LDA run on wurtzite Zn₀.₆₇Mg₀.₃₃O doped with Ga (12.5% of cation sites), charge-compensated by cation vacancies (6.25% of cation sites), stress-free, one quasi-random Zn23Mg16Ga6O48 cell (remark: the same calculation in r2SCAN+rVV10 missed its lab check) finished: high-frequency dielectric constant perpendicular to the c axis = 3.82, electronic dielectric constant along [0001] = 3.89
LDA run on GaN (wurtzite), Mg content 16.7% and Si content 16.7% of cation sites, stress-free, one quasi-random Ga32Mg8Si8N48 cell (remark: the same calculation in r2SCAN+rVV10 missed its lab check) finished: high-frequency dielectric constant perpendicular to the c axis = 5.31, electronic dielectric constant along [0001] = 5.49